{"compound": "TaSi2 (tantalum disilicide)", "space_group": "P6222", "system": "nitrogen at an interstitial site, P_N2 = 1 bar, solid solution only, compounds not considered", "method": "DFT (r2SCAN)", "remark": "not checked against measurements", "log10 of the solubility in N atoms per host atom (100 °C)": -28.9, "log10 of the solubility in N atoms per host atom (400 °C)": -18.1, "log10 of the solubility in N atoms per host atom (800 °C)": -13.1}
{"compound": "NbAl3 (niobium trialuminide)", "space_group": "I4/mmm", "system": "nitrogen at an interstitial site, P_N2 = 1 bar, solid solution only, compounds not considered", "method": "DFT (r2SCAN)", "remark": "not checked against measurements", "log10 of the solubility in N atoms per host atom (100 °C)": -14.2, "log10 of the solubility in N atoms per host atom (400 °C)": -10.0, "log10 of the solubility in N atoms per host atom (800 °C)": -7.9}